Calculations on an O atom (bonded to 2 Ga and 1 Zn; 2.91 Å from the defect) at an O vacancy holding one H (charge -1; as H on metal; the missing O was bonded to 2 In and 1 Ga; nearest metals Ga at 1.7 Å, In at 1.9 Å, Ga at 3.3 Å, Zn at 3.6 Å and In at 3.7 Å) in amorphous InGaZnO4 with a low mass density of 4.75 g cm⁻³ with LAK on r2SCAN geometries (remark: such values missed their lab check; a learned potential made the glass; it may ionize in a larger cell; metals trap two of the electrons, and in HSE06 such forms are almost never as stable as charge +1; the sign means little, as η is near 1) yield a ¹⁷O quadrupolar coupling constant C_Q of -4.48 MHz.